{"formula": "alpha-quartz GeO2", "sg": "P3221", "xc": "HSE06@PBE", "computed Eg^dir [eV]": 5.508, "measured": "band gap = 6.6 eV (hexagonal, quartz type)"}
{"formula": "Al2 As3 In2 P1", "sg": "Cm, No. 8", "case": "(010) slab, 4.1 Å film", "xc": "PBE0@PBE", "computed Eg^dir [eV]": 3.271}
{"formula": "Mo1 O6 W1", "sg": "Pm, No. 6", "xc": "DFT (PBE)", "computed Eg^dir [eV]": 2.324}
{"formula": "O1 Sn1", "sg": "Pmn2₁, No. 31", "case": "free-standing 2D crystal, 4 layers", "xc": "DFT-LDA", "computed Eg^dir [eV]": 2.007, "measured": "bulk O1 Sn1 (P4/nmm): smallest direct gap = 2.27 eV"}